Calculated properties

POF3 adsorbed on Ir(111) already carrying 2.9 PF3 adsorbates per square nanometre, simulation cell of 1.03 nm² in the surface plane
functional: rev-vdW-DF2
shortest O-Ir distance (adsorbate O, surface Ir): 2.13 Å
shortest P-Ir distance (adsorbate P, surface Ir): 2.30 Å
intramolecular O–P bond length of the adsorbed species: 1.80 Å
longest intra-adsorbate P-F bond length: 1.64 Å